Simulation summary

Within r2SCAN, CoAsS (cobalt arsenic sulfide) [Pca2₁] is found to have a volumetric mass density of 6.41 g/cm3, an energy relative to competing phases of 6 meV per atom and a cohesive energy Ec of 3.99 eV/atom. Experiment gives CoAsS (Pca21) a density of 6.34 g/cm³ (cobaltite).

Within r2SCAN, Ti₆ON₅ [C2/m] is found to have a volumetric mass density of 5.41 g/cm3, an energy relative to competing phases of 3 meV per atom, a cohesive energy Ec of 6.65 eV/atom and a DOS at EF of 0.49 per eV per atom.

Within r2SCAN, Fe5Ge2B [I4/mcm] is found to have a volumetric mass density of 7.96 g/cm3, an energy relative to competing phases of 115 meV per atom, a cohesive energy Ec of 4.67 eV/atom and a DOS at EF of 0.65 per eV per atom.

Mg₂Cd₃TeS₄ [I4̄m2] was studied in r2SCAN, where its volumetric mass density equals 4.10 g/cm3, its energy relative to competing phases equals 42 meV per atom and its cohesive energy Ec equals 3.14 eV/atom.

Within r2SCAN, GeIrO₄ [Cmmm] is found to have a volumetric mass density of 9.02 g/cm3, an energy relative to competing phases of 99 meV per atom, a cohesive energy Ec of 5.01 eV/atom and a DOS at EF of 0.24 per eV per atom.

Within r2SCAN, RbAu₃Al₄ [P4/mmm] is found to have a volumetric mass density of 7.27 g/cm3, an energy relative to competing phases of 105 meV per atom, a cohesive energy Ec of 3.52 eV/atom and a DOS at EF of 0.37 per eV per atom.

ZrIr₃Si₂ [C2/m] was studied in r2SCAN+rVV10, where its volumetric mass density equals 13.11 g/cm3, its energy relative to competing phases equals 73 meV per atom, its cohesive energy Ec equals 7.30 eV/atom and its DOS at EF equals 0.46 per eV per atom.

Fe₂MoAl [Fm3̄m] (spin-unpolarized) was studied in r2SCAN, where its volumetric mass density equals 8.01 g/cm3, its cohesive energy Ec equals 4.57 eV/atom and its DOS at EF equals 1.651 per eV per atom.

Th₂N₂Te [I4/mmm] was studied in r2SCAN, where its volumetric mass density equals 9.28 g/cm3, its energy relative to competing phases equals -368 meV per atom and its cohesive energy Ec equals 6.83 eV/atom. As measured, it has a density of 9.44 g/cm³ (U2N2Sb type, X-ray density, X-ray diffraction).

HgCdSe₂ [P4̄m2] was studied in r2SCAN+rVV10, where its volumetric mass density equals 6.81 g/cm3, its energy relative to competing phases equals 17 meV per atom and its cohesive energy Ec equals 2.34 eV/atom.

Within r2SCAN, Yb₂(CN₂)₃ [R3̄c] is found to have a volumetric mass density of 4.56 g/cm3, an energy relative to competing phases of -36 meV per atom and a cohesive energy Ec of 5.80 eV/atom.

MoF3 [R-3c] was studied in r2SCAN, where its volumetric mass density equals 4.47 g/cm3, its energy relative to competing phases equals -123 meV per atom and its cohesive energy Ec equals 4.66 eV/atom. Measurements on it find a density of 4.64 g/cm³ (VF3 type, rhombohedral, powder, directly observed density, not X-ray).

Within r2SCAN, Y₆Ga₂N [Fm3̄m] is found to have a volumetric mass density of 5.29 g/cm3, an energy relative to competing phases of 122 meV per atom, a cohesive energy Ec of 4.59 eV/atom and a DOS at EF of 0.67 per eV per atom.

Within r2SCAN+rVV10, KNdGeS₄ [P2₁] is found to have a volumetric mass density of 3.54 g/cm3 and an energy relative to competing phases of -31 meV per atom.

Within r2SCAN, AuInO₂ [P6₃/mmc] is found to have a volumetric mass density of 9.68 g/cm3 and a cohesive energy Ec of 4.05 eV/atom.

Within r2SCAN, Ti3GeN2 [P63/mmc] is found to have a volumetric mass density of 5.83 g/cm3, an energy relative to competing phases of 22 meV per atom, a cohesive energy Ec of 6.09 eV/atom and a DOS at EF of 0.42 per eV per atom.

Within r2SCAN+U+rVV10, Na₃NbO₄ (sodium orthoniobate) [Pmn2₁] is found to have a volumetric mass density of 3.05 g/cm3. In the lab, Na3NbO4 (cubic) shows a density of 3.83 g/cm³.

YPdF6 [P-1] was studied in r2SCAN+rVV10, where its volumetric mass density equals 4.58 g/cm3, its energy relative to competing phases equals 127 meV per atom and its cohesive energy Ec equals 4.66 eV/atom.

CoNi₂ [Immm] was studied in r2SCAN, where its volumetric mass density equals 9.24 g/cm3, its energy relative to competing phases equals 6 meV per atom, its cohesive energy Ec equals 4.69 eV/atom and its DOS at EF equals 0.75 per eV per atom.

Within r2SCAN, Li₅Ti₈O₁₆ [P1] is found to have a volumetric mass density of 4.00 g/cm3, an energy relative to competing phases of 10 meV per atom, a cohesive energy Ec of 6.16 eV/atom and a DOS at EF of 0.11 per eV per atom.

Within r2SCAN+rVV10, KIn2Sb2 [C2/m] is found to have a volumetric mass density of 5.04 g/cm3, an energy relative to competing phases of 39 meV per atom, a cohesive energy Ec of 2.70 eV/atom and a DOS at EF of 0.17 per eV per atom.

CuGeAsTe [I212121] was studied in r2SCAN+rVV10, where its volumetric mass density equals 5.87 g/cm3, its energy relative to competing phases equals 44 meV per atom and its cohesive energy Ec equals 3.48 eV/atom.

Tb3GaC [Pm-3m] was studied in r2SCAN, where its volumetric mass density equals 8.01 g/cm3, its energy relative to competing phases equals -22 meV per atom and its DOS at EF equals 0.13 per eV per atom.

Within r2SCAN+rVV10, Ga5As3Te3 [Cm] is found to have a volumetric mass density of 5.55 g/cm3, an energy relative to competing phases of 26 meV per atom and a cohesive energy Ec of 3.28 eV/atom.